Relaxed structures from a DFT study of amorphous Rh65Ta35; melt-quenched

They can include metastable forms, forms that only their symmetry keeps from distorting, and reference structures, such as a clean host or a free molecule. Many lattices were held, and may come from another functional. Learned potentials proposed many of the starting structures, and made any amorphous part.

A cell of the glass (91 Rh and 49 Ta atoms), relaxed in PBEsol with its volume free:
140
Lattice="12.8718 0 0 0 12.8718 0 0 0 12.8718" pbc="T T T"
Rh 2.493 5.886 0.122
Ta 10.081 10 0.096
Rh 12.588 10.094 0.515
Ta 7.115 0.746 0.574
Rh 5.284 2.431 0.636
Rh 3.403 0.382 0.839
Ta 0.796 1.737 0.887
Rh 11.349 2.943 1.133
Ta 7.07 4.664 1.067
Rh 11.329 5.55 1.208
Rh 8.674 6.877 1.242
Ta 5.224 6.951 1.151
Rh 5.536 11.556 1.2
Rh 8.672 2.579 1.547
Ta 1.55 8.46 1.489
Rh 6.974 8.933 1.483
Ta 10.244 0.345 1.647
Rh 11.09 8.162 1.555
Rh 8.389 11.339 1.643
Rh 1.068 4.106 1.746
Rh 4.07 9.215 1.689
Rh 12.74 12.4 1.749
Rh 1.991 10.904 1.92
Ta 3.772 4.222 2.058
Rh 0.47 6.468 2.446
Ta 5.083 0.932 2.738
Rh 3.199 6.828 2.727
Rh 10.871 10.921 2.909
Rh 2.03 0.736 3.032
Rh 6.537 3.096 3.001
Rh 9.231 4.819 2.974
Ta 9.092 9.043 2.984
Rh 7.791 0.642 3.213
Ta 6.452 10.683 3.309
Rh 12.074 1.461 3.398
Rh 12.721 9.053 3.439
Rh 11.902 4.086 3.531
Ta 7.54 6.698 3.452
Rh 5.384 5.4 3.593
Rh 4.003 11.493 3.606
Ta 10.969 6.657 3.684
Rh 5.342 8.203 3.739
Ta 9.579 2.501 3.969
Ta 1.423 2.992 4.05
Ta 0.741 11.422 4.1
Rh 2.59 9.185 4.152
Rh 4.173 2.815 4.367
Rh 8.704 11.267 4.437
Rh 2.813 5.079 4.708
Ta 1.133 7.145 4.676
Ta 10.891 12.711 4.801
Ta 3.503 0.509 5.236
Rh 7.64 4.451 5.21
Rh 7.391 9.094 5.182
Rh 6.175 12.475 5.153
Ta 6.645 2.151 5.343
Ta 10.885 9.546 5.351
Rh 9.231 7.272 5.533
Rh 0.998 0.896 5.57
Rh 10.339 4.648 5.589
Ta 3.951 7.031 5.61
Ta 4.82 9.949 5.607
Rh 8.684 0.732 5.788
Rh 0.335 4.806 5.822
Rh 6.44 6.727 5.792
Ta 11.974 2.613 5.966
Rh 2.417 11.221 6.055
Rh 11.826 7.118 6.152
Rh 0.454 9.261 6.161
Rh 2.394 3.17 6.496
Rh 12.505 11.748 6.473
Ta 5.06 4.367 6.566
Ta 7.373 11.011 6.947
Rh 4.66 1.797 7.015
Rh 3.051 8.875 6.995
Rh 9.816 11.319 7.012
Ta 8.903 3.093 7.067
Rh 1.617 6.646 7.239
Rh 4.816 11.877 7.398
Rh 10.704 0.941 7.467
Ta 7.587 8.143 7.643
Rh 7.716 5.524 7.759
Ta 10.298 5.99 7.799
Rh 10.296 8.703 7.806
Ta 2.334 0.1 7.975
Rh 7.165 0.569 7.968
Rh 0.435 1.794 8.092
Rh 5.143 7.166 8.128
Rh 3.419 5.123 8.292
Rh 1.278 10.468 8.34
Rh 6.577 3.104 8.424
Rh 11.139 3.63 8.357
Ta 0.782 4.413 8.481
Ta 0.044 7.942 8.581
Ta 4.832 9.615 8.724
Ta 11.682 10.837 8.719
Rh 2.955 2.473 8.964
Ta 5.028 0.695 9.315
Rh 9.059 2.139 9.436
Ta 9.11 12.457 9.409
Rh 2.587 8.478 9.497
Rh 6.654 11.261 9.535
Ta 5.875 5.055 9.664
Rh 9.025 7.183 9.77
Ta 11.556 1.115 9.851
Ta 9.028 9.813 9.883
Rh 3.335 11.366 9.889
Rh 0.755 12.543 9.94
Rh 11.652 5.919 9.983
Rh 6.694 8.43 10.039
Ta 9.015 4.624 10.148
Rh 1.482 6.292 10.278
Rh 11.37 8.673 10.447
Rh 0.856 2.525 10.664
Ta 2.937 4.36 10.687
Rh 7.275 0.773 10.778
Ta 4.366 7.049 10.813
Rh 4.897 2.639 10.853
Ta 0.848 9.862 10.97
Rh 11.256 3.412 11.071
Rh 11.438 11.364 11.119
Ta 2.734 0.919 11.219
Rh 7.221 3.353 11.623
Rh 7.284 6.088 11.618
Rh 5.068 12.66 11.711
Ta 9.428 2.005 12.038
Ta 7.1 10.847 12.049
Ta 10.412 6.85 12.099
Rh 2.708 8.436 12.139
Rh 8.283 8.514 12.078
Rh 9.23 12.305 12.114
Ta 0.237 4.735 12.223
Rh 5.328 8.907 12.232
Rh 0.103 7.382 12.33
Rh 11.763 0.833 12.366
Rh 4.953 4.938 12.412
Ta 3.46 10.833 12.525
Rh 1.203 12.094 12.457
Rh 9.383 4.558 12.734
Rh 2.772 3.052 12.809

A cell of the glass (91 Rh and 49 Ta atoms), relaxed in PBEsol with its volume free:
140
Lattice="12.8579 0 0 0 12.8579 0 0 0 12.8579" pbc="T T T"
Ta 3.21 3.504 0.111
Ta 8.722 3.738 0.132
Rh 6.098 3.876 0.054
Ta 6.269 1.46 0.37
Rh 2.666 6.153 0.362
Ta 5.214 11.629 0.549
Rh 8.913 1.134 0.557
Ta 10.305 8.764 0.617
Rh 2.151 8.945 0.591
Rh 11.925 6.906 0.772
Rh 4.987 8.867 0.841
Rh 7.748 8.978 0.823
Rh 12.796 2.677 0.937
Ta 1.347 11.361 1.148
Rh 1.978 1.016 1.161
Ta 9.512 11.598 1.238
Rh 10.784 4.542 1.251
Ta 0.635 4.91 1.48
Rh 5.014 5.934 1.501
Rh 7.651 5.329 1.765
Rh 11.837 10.766 1.863
Rh 4.578 2.823 2.082
Ta 10.571 2.023 2.173
Rh 12.498 0.427 2.253
Rh 7.168 12.818 2.317
Rh 9.252 7.213 2.438
Rh 3.632 10.647 2.445
Rh 7.584 2.694 2.455
Ta 4.089 0.416 2.556
Ta 3.38 7.836 2.587
Rh 2.86 4.875 2.658
Rh 1.014 7.197 2.689
Ta 6.582 7.512 2.721
Ta 6.681 10.384 2.701
Rh 9.266 9.896 2.98
Rh 11.556 8.533 3.055
Ta 1.842 2.489 3.272
Rh 11.659 5.947 3.332
Rh 1.175 9.768 3.251
Rh 10.159 12.579 3.427
Ta 9.51 4.508 3.543
Ta 5.853 4.381 3.577
Rh 1.83 12.562 3.615
Rh 12.498 3.483 3.799
Rh 5.218 11.867 4.346
Rh 5.589 1.746 4.368
Rh 4.469 6.363 4.407
Rh 4.909 9.015 4.352
Ta 8.095 0.998 4.537
Ta 1.275 5.387 4.611
Rh 7.67 6.067 4.642
Ta 12.221 11.205 4.553
Rh 10.21 2.421 4.734
Rh 12.356 0.915 4.799
Rh 7.604 8.803 4.81
Rh 7.89 11.36 4.841
Ta 9.947 7.235 4.872
Rh 3.57 3.756 5.002
Ta 2.958 10.66 4.992
Ta 12.747 8.191 5.144
Rh 7.738 3.424 5.15
Rh 2.431 8.023 5.16
Rh 10.19 9.649 5.469
Ta 3.583 0.917 5.776
Rh 1.338 2.327 5.879
Rh 11.655 5.441 5.908
Rh 10.128 12.314 5.986
Rh 5.801 4.959 6.244
Rh 1.241 12.26 6.199
Ta 6.125 7.454 6.327
Ta 5.835 10.447 6.368
Rh 6.418 0.156 6.502
Ta 3.439 5.967 6.802
Rh 11.581 2.78 6.919
Ta 9.172 4.678 6.914
Rh 8.872 1.727 6.992
Ta 6.008 2.603 6.969
Rh 0.894 6.848 7.132
Rh 8.778 7.871 7.1
Rh 4.099 8.671 7.138
Rh 11.936 10.395 7.327
Ta 8.564 10.612 7.333
Ta 11.981 0.357 7.369
Ta 0.767 4.326 7.387
Ta 1.515 9.64 7.375
Rh 3.481 11.537 7.42
Rh 3.258 3.316 7.594
Ta 11.205 7.459 7.558
Rh 7.271 6.004 8.215
Rh 4.581 1.084 8.445
Ta 1.686 1.417 8.372
Rh 11.023 4.932 8.539
Rh 6.727 8.865 8.622
Rh 5.87 11.443 8.626
Rh 7.595 3.398 8.691
Rh 9.96 12.336 8.663
Rh 5.133 4.618 8.838
Rh 1.118 11.81 8.829
Ta 7.528 0.574 8.859
Ta 10.28 2.347 9.127
Rh 2.486 7.621 9.073
Rh 10.007 9.36 9.113
Rh 12.822 8.654 9.261
Ta 5.057 7.134 9.408
Rh 4.025 9.807 9.497
Rh 0.037 3.199 9.577
Ta 2.642 5.093 9.608
Rh 0.269 6.029 9.641
Ta 9.203 6.687 9.638
Rh 12.105 0.629 10.016
Rh 8.008 11.006 10.044
Ta 11.845 10.94 10.128
Ta 3.475 12.385 10.105
Rh 2.957 2.588 10.255
Ta 5.479 2.71 10.546
Rh 9.359 4.266 10.543
Ta 1.782 9.698 10.614
Rh 6.97 5.256 10.73
Rh 6.001 0.053 10.892
Ta 9.537 0.083 11.125
Rh 7.927 2.116 11.058
Rh 11.104 7.675 11.124
Rh 8.241 8.522 11.064
Ta 5.977 9.716 11.19
Rh 4.397 5.293 11.452
Rh 3.842 7.951 11.479
Rh 1.171 12.077 11.549
Ta 11.458 5.097 11.556
Ta 0.934 1.715 11.654
Rh 1.123 4.385 11.711
Rh 9.935 10.461 11.73
Rh 10.948 2.385 11.781
Ta 0.835 7.244 11.87
Rh 3.499 10.718 12.114
Rh 3.873 0.898 12.327
Rh 12.59 9.7 12.337
Rh 9.19 6.383 12.537
Ta 6.522 6.92 12.468
Rh 7.506 11.601 12.617
Rh 11.566 12.674 12.653

A cell of the glass (91 Rh and 49 Ta atoms), relaxed in PBEsol with its volume free:
140
Lattice="12.8724 0 0 0 12.8724 0 0 0 12.8724" pbc="T T T"
Rh 1.78 3.918 0.038
Rh 8.321 7.883 0.012
Ta 9.737 10.085 0.146
Rh 6.91 10.234 0.1
Rh 2.006 10.244 0.243
Ta 2.881 1.788 0.306
Ta 4.368 5.248 0.314
Rh 3.43 7.837 0.586
Rh 6.885 5.557 0.68
Ta 9.673 5.535 0.752
Rh 8.667 12.599 0.846
Ta 7.719 2.212 0.981
Rh 12.26 9.481 1.154
Ta 6.148 12.332 1.239
Rh 11.183 0.765 1.334
Rh 10.548 3.344 1.341
Ta 6.15 8.131 1.556
Rh 4.42 10.191 1.636
Ta 1.983 6.112 1.668
Ta 12.706 11.778 1.832
Rh 5.361 3.567 1.865
Ta 12.791 4.074 2.045
Rh 0.812 1.325 2.098
Ta 2.74 12.189 2.112
Rh 12.672 7.07 2.233
Rh 4.453 1.181 2.335
Ta 10.353 8.275 2.53
Ta 1.703 9.201 2.547
Rh 8.241 9.589 2.474
Rh 2.534 3.22 2.554
Rh 8.273 6.792 2.584
Rh 8.285 3.959 2.667
Rh 10.267 11.388 2.666
Ta 9.424 1.26 3.09
Ta 6.2 5.495 3.269
Rh 4.399 7.844 3.285
Rh 3.709 5.351 3.373
Rh 10.621 5.818 3.36
Rh 7.628 12.052 3.415
Rh 6.761 1.782 3.613
Rh 5.933 9.997 3.763
Rh 12.094 9.811 3.886
Rh 11.927 0.696 3.991
Rh 11.167 3.28 3.96
Rh 3.356 10.462 4.1
Rh 1.055 11.791 4.06
Rh 0.354 5.229 4.244
Rh 1.902 7.297 4.158
Ta 5.142 12.4 4.172
Rh 2.777 0.933 4.371
Ta 4.449 3.019 4.377
Ta 0.822 2.701 4.522
Ta 7.241 8.106 4.646
Ta 9.601 10.08 4.849
Rh 8.371 5.372 4.858
Ta 12.3 7.611 5.047
Rh 8.805 2.648 5.132
Rh 9.705 12.693 5.174
Rh 5.26 6.239 5.535
Rh 6.455 3.711 5.721
Rh 9.677 7.55 5.693
Ta 3.747 8.514 5.705
Rh 1.241 9.61 5.665
Ta 7.33 0.591 5.838
Ta 10.875 5.104 5.835
Ta 2.781 5.305 5.767
Rh 7.464 10.667 5.838
Ta 11.987 11.69 5.875
Rh 0.772 0.759 6.222
Rh 4.729 0.924 6.216
Ta 11.275 2.135 6.247
Rh 2.683 2.857 6.307
Ta 2.61 11.796 6.299
Rh 4.876 10.845 6.518
Rh 0.303 4.419 6.835
Rh 1.389 7.16 6.833
Rh 6.171 8.488 6.88
Rh 11.339 9.446 6.884
Ta 7.478 6.128 6.984
Rh 9.238 4.017 7.386
Rh 9.173 1.367 7.486
Rh 11.75 6.796 7.591
Rh 9.393 11.514 7.557
Ta 8.795 8.907 7.735
Ta 5.033 4.512 7.848
Rh 4.004 7.071 7.787
Rh 11.613 0.362 7.949
Rh 6.535 2.035 7.888
Rh 0.538 11.093 8.002
Ta 2.155 9.196 8.213
Ta 0.795 2.501 8.382
Rh 2.477 4.812 8.399
Rh 6.833 10.6 8.403
Rh 2.206 0.276 8.513
Rh 3.886 2.359 8.529
Ta 4.714 12.565 8.49
Rh 9.306 6.574 8.745
Ta 11.283 4.548 8.802
Ta 7.578 0.022 9.046
Rh 7.28 4.533 9.057
Rh 6.459 7.157 9.211
Rh 4.495 9.617 9.251
Ta 10.86 10.746 9.322
Ta 0.934 6.626 9.363
Rh 12.575 8.889 9.563
Ta 9.018 2.694 9.76
Rh 9.936 0.272 9.92
Rh 11.658 2.237 9.974
Ta 4.003 6.998 10.241
Rh 0.047 12.517 10.16
Ta 5.918 2.403 10.292
Rh 11.52 6.568 10.425
Rh 0.494 4.338 10.517
Ta 7.289 9.163 10.501
Ta 2.436 11.538 10.495
Ta 3.23 3.766 10.566
Rh 9.858 8.736 10.579
Rh 3.898 0.926 10.712
Rh 2.213 8.849 10.728
Rh 5.824 11.691 10.742
Rh 1.471 1.876 10.814
Rh 5.498 4.965 10.978
Ta 8.368 6.148 11.02
Rh 8.581 11.247 11.077
Rh 10.37 4.3 11.342
Rh 7.622 0.819 11.425
Ta 12.725 10.423 11.587
Rh 2.178 6.087 11.663
Rh 7.771 3.64 11.808
Ta 4.491 9.708 11.882
Rh 5.835 7.498 11.951
Rh 10.986 12.126 12.112
Rh 9.876 1.819 12.186
Ta 12.493 2.296 12.506
Ta 0.547 7.775 12.485
Rh 1.122 12.758 12.633
Rh 3.879 12.162 12.678
Rh 5.47 1.654 12.781
Rh 10.91 7.597 12.824
Rh 12.355 5.357 12.859
